Compound, Space group, Method, States at the Fermi level per eV per atom of its element (Sr 4d), States at the Fermi level per eV per atom of its element (Pd 4d), States at the Fermi level per eV per atom of its element (Ag 4d), States at the Fermi level per eV per atom of its element (Zn 3d)
Sr2PdAg3Zn4, P-4m2, DFT (r2SCAN), 0.63, 0.19, 0.039, 0.005